Computed values

Ca and Si on each other's sites in Ca3SiO (Pnma) (charge: 0) was studied in r2SCAN meta-GGA, where its antisite pair formation energy (nearby sites) equals 8.39 eV. The Ta–Zn exchange defect in ZnTa₂(P₂O₇)₃ (P2₁/c) (charge: 0) was studied in r2SCAN meta-GGA, where its antisite pair formation energy (nearby sites) equals 1.50 eV.